1. ordered Cd0.25Hg0.25Zn0.5S (space group I-42m): DFT (PBEsol) stiffness matrix element C13 60.39 GPa, stiffness matrix element C33 91.55 GPa, stiffness matrix element C44 33.73 GPa, Poisson's ratio νH in the Hill approximation 0.345, polycrystalline longitudinal sound velocity 4.318 km s⁻¹, polycrystalline transverse sound velocity 2.099 km s⁻¹
2. CuSc2O (space group R3m): DFT (PBEsol) stiffness matrix element C13 82.96 GPa, stiffness matrix element C33 194.5 GPa, stiffness matrix element C44 40.96 GPa, Poisson's ratio νH in the Hill approximation 0.329, polycrystalline longitudinal sound velocity 5.995 km s⁻¹, polycrystalline transverse sound velocity 3.027 km s⁻¹